| Crystal | Symmetry | Theory | Mean distance from the I site to its 2 nearest neighbours [Å] |
|---|---|---|---|
| CdSn2O2I2 | C2/m | r²SCAN+rVV10 | 2.970 |